Al₃Co₃TiW (space group P4̄m2), Hf incorporated on the W sublattice (Hf(W)), 1 of 4 replaced; rVV10; DOS near E_F (about ±0.4 eV): 1.082 states/eV per atom; near-E_F spin polarization: 2.34 %; total spin magnetic moment of the cell: 6.606 Bohr magnetons; maximum local spin moment: 0.484 Bohr magnetons
La₂SnY (space group P4/mmm), Pb incorporated on the Sn sublattice (Pb(Sn)), x_Pb = 25%; r²SCAN+SOC; DOS near E_F (about ±0.4 eV): 1.163 states/eV per atom
GeS₇Ta₄ (space group R3m), two widely spaced dopants; rVV10; DOS near E_F (about ±0.4 eV): 0.555 states/eV per atom; E_int of the pair (< 0 for attraction): -0.585 eV
Al₃CuRu₂ (space group P4/nmm); v2-sregTM; DOS near E_F (about ±0.4 eV): 0.326 states/eV per atom
Co₈Pt (space group I4/mmm), neutral interstitial H atom (Hᵢ), supercell size: 27 atoms; r2SCAN meta-GGA; DOS near E_F (about ±0.4 eV): 0.784 states/eV per atom; near-E_F spin polarization: -68.79 %; total spin magnetic moment of the cell: 46.19 Bohr magnetons; maximum local spin moment: 2.003 Bohr magnetons
Mo₂NbO₁₀V (space group P4mm), neutral vacant O site (Va(O)) (next to 1 Nb), supercell size: 28 atoms; HSE06 hybrid DFT; DOS near E_F (about ±0.4 eV): 0.091 states/eV per atom; near-E_F spin polarization: 29.68 %; total spin magnetic moment of the cell: 5.97 Bohr magnetons; maximum local spin moment: 0.792 Bohr magnetons
N₃Ti₂Zr (space group I4/mmm); vdW-DF2; DOS near E_F (about ±0.4 eV): 0.431 states/eV per atom
Pt₂TaW (space group C2/m); SCAN; DOS near E_F (about ±0.4 eV): 0.602 states/eV per atom
Ag₂Pd₃Sn (space group P2/m), In incorporated on the Pd sublattice (In(Pd)) (next to 6 Ag, 4 Pd and 2 Sn), 1 of 12 replaced; HSE06 hybrid DFT; DOS near E_F (about ±0.4 eV): 0.293 states/eV per atom
Au3Ag2In4 (space group P3m1), neutral In-on-Au antisite (next to 4 Ag and 4 In), 36-atom cell; DFT-LDA; DOS near E_F (about ±0.4 eV): 0.345 states/eV per atom
Ni₂Si₄Ti₃ (space group C2/m), Fe incorporated on the Ni sublattice (Fe(Ni)), 1 of 8 replaced; HSE06 hybrid DFT; DOS near E_F (about ±0.4 eV): 0.358 states/eV per atom
Au₅Mg₄Y (space group P4/mmm), Al incorporated on the Mg sublattice (Al(Mg)) (next to 8 Au and 6 Mg), 1 of 16 replaced; DFT-LDA; DOS near E_F (about ±0.4 eV): 0.384 states/eV per atom
GaPt₆Y (space group P4/mmm), Sn incorporated on the Ga sublattice (Sn(Ga)), 1 of 4 replaced; r²SCAN+SOC; DOS near E_F (about ±0.4 eV): 0.574 states/eV per atom
CuMoZr₂ (space group Fm3̄m); AM05; DOS near E_F (about ±0.4 eV): 0.737 states/eV per atom
Hf4RhPd3 (space group Pm), Ni substituting for Pd (site 2 of 3), 1 in 12; DFT (PBEsol); DOS near E_F (about ±0.4 eV): 0.764 states/eV per atom
cubic Al₃Ti; DFT-LDA; DOS near E_F (about ±0.4 eV): 0.558 states/eV per atom
As₂MgPd₇Te₂ (space group I4/mmm); optB88-vdW; DOS near E_F (about ±0.4 eV): 0.413 states/eV per atom
Ti4N2PSb (space group P-6m2), O substituting for P, 1 in 4; DFT (PBEsol); DOS near E_F (about ±0.4 eV): 0.566 states/eV per atom
Mg₂RhZr (space group F4̄3m), Cd incorporated on the Mg sublattice (Cd(Mg)) (next to 4 Mg and 4 Zr), 1 of 16 replaced; vdW-DF2; DOS near E_F (about ±0.4 eV): 0.828 states/eV per atom
Hf₂InPd₃ (space group P3̄m1); rev-vdW-DF2; DOS near E_F (about ±0.4 eV): 0.616 states/eV per atom
delta-AuSn (space group P63/mmc), Si substituting for Sn, 4.17% Si; HSE06 hybrid DFT (remark: doubtful); DOS near E_F (about ±0.4 eV): 0.369 states/eV per atom
CuPdPt₂Sc₄ (space group R3̄m), Ag incorporated on the Pt sublattice (Ag(Pt)), 1 of 8 replaced; HSE06 hybrid DFT; DOS near E_F (about ±0.4 eV): 0.471 states/eV per atom
Ca2RuIr3Si4 (space group P-4m2), neutral Ru interstitial, 40-atom cell; r2SCAN meta-GGA; DOS near E_F (about ±0.4 eV): 0.385 states/eV per atom
MoPt2Si2Ge (space group Pmc21); HSE06 hybrid DFT; DOS near E_F (about ±0.4 eV): 0.175 states/eV per atom
As₅PY₆ (space group C2/m), neutral vacant As site (Va(As)) (site 3 of 3), supercell size: 36 atoms; HSE12s; DOS near E_F (about ±0.4 eV): 0.150 states/eV per atom
Co₃IrSc₂ (space group R3̄m); optPBE-vdW; DOS near E_F (about ±0.4 eV): 1.306 states/eV per atom
CFe₆Si₂ (space group P6̄2m); HSE12s; DOS near E_F (about ±0.4 eV): 0.320 states/eV per atom; near-E_F spin polarization: -25.18 %; maximum local spin moment: 3.433 Bohr magnetons
PdSn5 (space group Fmmm); r2SCAN meta-GGA; DOS near E_F (about ±0.4 eV): 0.432 states/eV per atom
Y2AgNi3Ge4 (space group C222); r2SCAN meta-GGA; DOS near E_F (about ±0.4 eV): 0.438 states/eV per atom
AuGa₂Sc₄Zn (space group R3̄m); HSEsol; DOS near E_F (about ±0.4 eV): 0.442 states/eV per atom
CSeSnZn (space group I2₁2₁2₁), As incorporated on the Se sublattice (As(Se)), x_As = 12.5%; WC; DOS near E_F (about ±0.4 eV): 0.169 states/eV per atom
CaHf5Al2N2 (space group P-1), far pair; optB88-vdW; DOS near E_F (about ±0.4 eV): 0.575 states/eV per atom